First-principles data

When the H–vacancy complex (H<sub>i</sub>–v<sub>In</sub>) in InGaZnO<sub>4</sub> (P2/m) (ordered-cation cell, In site, coordination number 6 (O), d<sub>avg</sub> = 2.19 Å, M = 2 μB (q = +2), M = 1 μB (q = +1)) is calculated with DFT (r2SCAN) (remark: the same atoms are lower as another defect; one vibration describes it poorly; one charge would lose its carrier to a band; such barriers missed their lab check, and real ones can be far lower), the classical electron-capture energy barrier from the crossing of the configuration-coordinate curves, initial charge +2 is 0.09 eV.
We ran rev-vdW-DF2 on outward migration of atomic nitrogen at the aluminum-terminated (100) surface of NiAl (least tightly bound of 3 adsorbed N per cell (4.5 per nm²), returning to its most stable surface site from its most stable site up to 2.15 Å below, with the others kept on the surface) (remark: not checked against measurements) and found that its E<sub>a</sub> (overall, without ZPE) is 0.02 eV, its ZPE correction to E<sub>a</sub> is -0.02 eV and its frequency factor at 300 °C is 7.2e+12 s⁻¹.
When Si diffusion along the Σ13 (510)[001] symmetric tilt grain boundary in fcc Al is calculated with RPBE (remark: the same calculation in r2SCAN missed its lab check), the [1-50] diffusion activation energy, migration plus any defect formation is 1.25 eV.
When Er on Al's site in Al2SbAs (P-4m2) (an ordered alloy, in the growth that favours it most, with chemical potentials relative to the elements of -2.35 eV for Er and 0 eV for Al) is calculated with r2SCAN+rVV10 with HSE06 band edges (remark: the guest's 4f shell is frozen; not checked against measurements), the defect formation energy ΔH<sub>D</sub>,q (q = 0, E<sub>F</sub> = E<sub>V</sub>) is 1.96 eV and the formation energy (E<sub>F</sub> = E<sub>g</sub>/2) is 1.96 eV.
When a Cl atom (bonded to 2 Ga of the surface) of reacted Cl2 (split into Cl (on O) and Cl (on Ga)) on bare β-Ga2O3(010) (coverage 0.73 per nm²) is calculated with PBEsol ΔSCF on r2SCAN+rVV10 geometries (remark: its lab check passed, but had no case like this; the surface is metastable, as it has a lower form; other products may be lower), the Cl 2p3/2 BE (vs. E<sub>vac</sub> of the adsorbate-free surface, one-point calibration to experiment) is 205.49 eV.
When polar orthorhombic (Pca21) Hf0.5Zr0.5O2 with Mg on 6.25% of the cation sites and W on 6.25% of the cation sites (stress-free, one quasi-random Hf14Zr14Mg2W2O64 cell, single domain, axis 1 the long one and 3 along the polarization as counted from fluorite) is calculated with DFT (r2SCAN) (remark: not checked against measurements), the 33 component of the piezoelectric stress tensor e is -1.57 C m⁻², the 31 component of the piezoelectric stress tensor e is -2.62 C m⁻², the 32 component of the piezoelectric stress tensor e is -1.73 C m⁻², the 15 component of the piezoelectric stress tensor e is -0.43 C m⁻² and the 24 component of the piezoelectric stress tensor e is 0.65 C m⁻².
When the Cu–Zn complex (Cu<sub>i</sub>–Zn<sub>Al</sub>) in sapphire (Al<sub>2</sub>O<sub>3</sub>) (charge +1, spin 1/2, about C1 symmetry, nucleus: O with 3 Al at 1.86 to 2.07 Å, 1 Cu at 1.95 Å and 1 Zn at 2.13 Å, 1.95 Å from the atom with the most spin) is calculated with hybrid DFT (HSE06) (remark: the sign means little, as η is near 1), the nuclear quadrupole coupling constant of ¹⁷O is 2.16 MHz and the electric field gradient asymmetry parameter is 0.90.
We ran DFT (r2SCAN) on an O atom (bonded to 1 In and 3 Zn; to 1 In and 4 Zn without the defect; 2.87 Å from the defect) at an O vacancy holding one H (charge +1; as H on metal; the missing O was bonded to 1 In and 3 Zn; nearest metals Zn at 2.0 Å, Zn at 2.2 Å, In at 2.6 Å, Zn at 2.7 Å and Zn at 3.2 Å) in In-Zn-O in the amorphous phase (In:Zn at. ratio 1:5) (remark: not checked against measurements; a learned potential made the glass; without the cell's charged background, about 0.2 eV higher per unit of positive charge; with the core hole its sign may differ) and found that its initial-state O 1s binding energy relative to the average for oxygen in the defect-free film is 0.24 eV and its initial-state O 1s core-level binding energy shift relative to the same atom in the defect-free structure is -0.08 eV.
When V_As near the Al<sub>2</sub>O<sub>3</sub>/As-terminated In<sub>0.5</sub>Ga<sub>0.5</sub>As(001) interface (at 3.8 Å into In<sub>0.5</sub>Ga<sub>0.5</sub>As off interface 1, the As-terminated In<sub>0.5</sub>Ga<sub>0.5</sub>As (001) upper face bordering Al<sub>2</sub>O<sub>3</sub>, with bonds to 2 Ga and 2 In) is calculated with TASK (remark: one site in one model; one charge is only metastable; the same calculation in HSE06 missed its lab check), the ε(+3/+2) − E<sub>VBM</sub>, In<sub>0.5</sub>Ga<sub>0.5</sub>As is -0.20 eV.
We ran DD-PBE0 on HSE06 geometries on a substitutional K impurity at the Al site in 2H-AlN (charge +1, spin 3/2, about C3v symmetry, nucleus: N with 4 Al at 1.90 to 1.97 Å and 1 K at 2.92 Å, 3.19 Å from the atom with the most spin) (remark: a state with opposed spins is lower; the ground state is unsure) and found that its isotropic part of the nitrogen-14 hyperfine tensor is 0.79 MHz, its dipolar hyperfine coupling T of ¹⁴N (A∥ = A<sub>iso</sub> + 2T) is 0.15 MHz, its ¹⁴N quadrupole coupling constant e²qQ/h is 0.24 MHz and its atomic spin population (Voronoi partitioning) is 0.022 electrons.
When the reaction Ti(NH3)CpCl2* → Ti(NH3)CpCl* + Cl* on N/Ti-terminated TiN(100) is calculated with harmonic transition-state theory on r2SCAN+rVV10//rev-vdW-DF2 (remark: the same calculation in rev-vdW-DF2 missed its lab check on barriers), the decadic logarithm of the forward rate coefficient in s⁻¹ at 200 °C is 11.9, the decadic logarithm of the forward rate coefficient in s⁻¹ at 300 °C is 12.0 and the decadic logarithm of the forward rate coefficient in s⁻¹ at 400 °C is 12.1.
We ran r2SCAN+rVV10 on the tetragonal (P42/nmc) phase of ZrO<sub>2</sub> with cation-site Al on 3.12% of cation sites and anion-site Cl on 1.56% of anion sites (zero external stress, random alloy modelled by one Zr<sub>31</sub>AlO<sub>63</sub>Cl SQS) and found that its cell volume per cation is 33.85 Å³.
We ran rev-vdW-DF2//r2SCAN+rVV10 on the etch step (*NH)SiF2(CH3) + HCl(g) → *NH2 + SiClF2(CH3)(g) (HCl breaking the last Si-N back bond) on α-cristobalite SiO<sub>2</sub>(101) at a single-silanol coverage of 4.9 groups/nm² (supercell cross-section 1.63 nm²) (remark: not checked against measurements) and found that its adsorption energy ΔE<sub>ads</sub> of the unreacted species (more negative = more strongly bound) is -0.30 eV, its reaction energy ΔE<sub>r</sub> (free reactants → free products) is 0.00 eV, its ΔE<sub>r</sub> for the most favorable site identified (isolated reactants → isolated products) is -0.14 eV, its E(adsorbed products) − E(separated reactants) is -0.43 eV and its energy required to desorb the volatile reaction product is 0.44 eV.
We ran r2SCAN+rVV10 on the band of the scissor of NH2 bonded to Si (4 modes per cell) at the reacting site after the step Ru(dmbd)(CO)3 → Ru(dmbd)(CO)2* + CO (dmbd = 2,3-dimethylbutadiene) on β-Si<sub>3</sub>N<sub>4</sub>(0001) (NH<sub>2</sub>: 6.0 nm⁻², NH: 6.0 nm⁻²) (supercell cross-section 1.5 nm²) (remark: such values missed their lab check in r2SCAN+rVV10; the product may have lower forms) and found that its intensity-weighted band centre (harmonic) is 1543 cm⁻¹ and its harmonic freq. (deuterated, H → D) is 1159 cm⁻¹.
When Ar at a vacancy trap on the Ti sublattice of TiSi<sub>2</sub> (Cmcm) (Ar with 10 Si and 2 Ti neighbors) is calculated with DFT (r2SCAN) (remark: not checked against measurements; the lowest interstitial has a host atom off its site, which may take a high barrier to reach; the small cell strains the interstitial, raising its energy), the binding energy of interstitial argon to the vacancy excluding ZPE (positive for attraction) is 4.16 eV and the E<sub>bind</sub>(Ar_i–vacancy) incl. ZPE (attraction positive) is 4.16 eV.
We ran optB88-vdW//rev-vdW-DF2 on CH<sub>3</sub>CCHC* dissociating to CH<sub>2</sub>CCHC* + H* on Al/Cu-terminated θ-CuAl<sub>2</sub>(101) (remark: not checked against measurements) and found that its reaction energy relative to isolated adsorbed species, without coadsorbate interactions is 0.72 eV.
When a free-standing (001) film of 6 cation layers cut from antipolar orthorhombic (Pbca) HfO2 (indexed on a 10.0 × 5.2 × 5.0 Å cell, bare, doped with 2 Al for Hf and 1 O vacancy per 52 Å² cell, dopants in the second cation layer) is calculated with LDA on r2SCAN+rVV10 geometries (remark: the same calculation in r2SCAN+rVV10 missed its lab check; includes a move of the O vacancy to the surface; the doped film is only metastable with the dopants in the middle), the segregation energy E<sub>seg</sub> relative to the slab centre (negative = favourable) is -0.791 eV per Al.
When a Zn atom (bonded to 4 O; 3.74 Å from the defect) at interstitial H (charge -1; as a hydroxyl; nearest metals Ga at 2.3 Å, Zn at 2.4 Å, Zn at 2.7 Å, In at 2.8 Å and Ga at 2.8 Å) in amorphous phase of In-Ga-Zn-O with 1:3:2 cation stoichiometry is calculated with LAK on r2SCAN geometries (remark: such values missed their lab check; a learned potential made the glass; metals trap two of the electrons, and in HSE06 such forms are almost never as stable as charge +1; includes a lasting rearrangement of the glass; the sign means little, as η is near 1), the nuclear quadrupole coupling constant C_Q of ⁶⁷Zn is 19.8 MHz.
When the gas-phase dissociative electron attachment e⁻ + PtCpMe3 → PtMe3⁻ + Cp is calculated with ωB97M-V//ωB97X-D3(BJ) (remark: not checked against measurements), the thermochemical reaction threshold ΔE(0 K) is 1.25 eV.
We ran TASK on r2SCAN geometries on AlSb (F-43m) with Mg on 6.25% of the Al sites (1.1×10²¹ cm⁻³) (periodic array of neutral dopants, at the undoped r2SCAN+rVV10 lattice, no spin-orbit coupling) (remark: the same calculation in HSE06 missed its lab check) and found that its optical effective mass m*<sub>opt</sub> (undoped host, rigid bands, same hole concentration) is 0.435 m0 and its unscreened ħω_p (undoped host, rigid bands, same hole concentration) is 1.84 eV.
When a substitutional Os impurity at the Zr site in monoclinic ZrO<sub>2</sub> (P2<sub>1</sub>/c) (charge +3, spin 1/2, about C1 symmetry, nucleus: Os with 7 O at 1.82 to 2.20 Å, part of the defect and with the most spin) is calculated with PBEsol on HSE06 geometries, the atomic spin population (Voronoi partitioning) is 0.560 electrons.
When a single S atom inserted into amorphous Ti<sub>35</sub>Si<sub>22</sub>N<sub>43</sub> (in one cell, at the highest saddle of the easiest endless path, with nearby atoms Ti 2.26, Ti 2.28, Ti 2.33, Ti 2.33, N 2.38, Ti 2.38 Å away, without zero-point energy) is calculated with RPBE on rescaled r2SCAN geometries (remark: not checked against measurements; for H in metallic glasses such barriers are mostly above the measured ones; a learned potential made the glass), the overall activation barrier per atom for permeation from triplet S<sub>2</sub> in the gas phase is 2.38 eV.
We ran r2SCAN+rVV10 on the band of the rock of CH3 bonded to three Ru (the lower in wavenumber of 2 such; one mode per cell) at the reacting site after the step AlMe3 → AlMe2* + Me* on (2×2)-O/Ru(0001), 0.25 ML in hcp hollow sites (supercell cross-section 1.0 nm²) (remark: not checked against measurements; the product may have lower forms) and found that its integrated IR absorption intensity per cell, polarised along the surface normal is 0.0 km/mol.
When a Mo atom (bonded to 2 O and 2 Cl, and to Pd of the surface) of intact adsorbed MoO2Cl2 on uncovered (111) face of palladium (coverage = 0.95/nm2) is calculated with PBEsol ΔSCF on r2SCAN+rVV10 geometries (remark: not checked against measurements; at best metastable, as a reacted form is lower; less sure for a transition metal in a compound), the work-function-corrected Mo 3d5/2 BE shift (adsorbate-free surface Φ added) relative to Mo coordinated by 2 O and 2 Cl in gas-phase MoO<sub>2</sub>Cl<sub>2</sub> is -4.10 eV.